Crystal, Space group, System, Method, Ionization potential [eV]
Ca2Ta2O7, C2/m, "(110) facet, film thickness 10.9 Å", r2SCAN, 6.83